| Crystal | Space group | Theory | Energy of formation [eV per atom] |
|---|---|---|---|
| K3Mo2O7Br | P63/mmc | r²SCAN+rVV10 | -2.1 |
| BaRuIrB2 (barium ruthenium iridium boride) | I-4m2 | r2SCAN | -0.5 |